Computed values

| Crystal | Space group | Functional | Calculated smallest valence-to-conduction band gap at the same k-point [eV] |
|---|---|---|---|
| GaCoNa2O4 | C2/m | HSE03 | 4.145 |